DFT results

Crystal, Case, Theory, Remark, Energy of the interstitial O above the most stable state of O there [eV]
O diffusion along the coincidence interface of Ir(111) with N-terminated WC-type TaN(0001), "matched at 16:13 surface cells, rotated by 13.9°, TaN strained by 2.7% and 2.7%", r²SCAN, "this method missed its lab check; an idealized interface; metastable, as the host can rebuild around the defect; some host atoms leave their sites in the lowest form", 0.00
O diffusion along the coincidence interface of Rh(111) with O-terminated α-quartz SiO2(0001), "matched at 13:4 surface cells, rotated by 13.9°, SiO2 strained by -1.5% and -1.5%", r²SCAN, this method missed its lab check; an idealized interface; some host atoms leave their sites in the lowest form, 0.00